Computed values

Formula  Space group  Method  E_f [eV per atom]
Ti3NbPd12  P4/mmm, No. 123  r²SCAN  -0.56
Tl2Ca(CO3)2  R-3m  r²SCAN+rVV10  -1.81
C16H14Cr2O4Se  C2/c, No. 15  r²SCAN+rVV10  -0.22
Tl3AgMn2Cl8  P-3m1, No. 164  r²SCAN+U+rVV10  -1.22
Ru3RhAl4  I4/mmm, No. 139  r²SCAN  -0.85
Y2Ni3CuSn4  P-4m2, No. 115  r²SCAN  -0.48
CsAu(SeO4)2  C2/m, No. 12  r²SCAN  -0.80
Ag2Au9In  P4/mmm, No. 123  r²SCAN  -0.08